Calculated properties

| Crystal | Symmetry | Theory | Result |
|---|---|---|---|
| NiCo3 | Pm-3m | r2SCAN | formation energy -0.03 eV per atom |
| HgInAt4 | I-4 | r2SCAN | density of states within about 0.2 eV of the Fermi level 0.495 states/eV per atom |
| Au2In2S3Se | C2 | r²SCAN+SOC | calculated smallest direct gap 1.796 eV |
| TaW2MoSi8 | Cmmm | LDA | formation energy -0.49 eV per atom |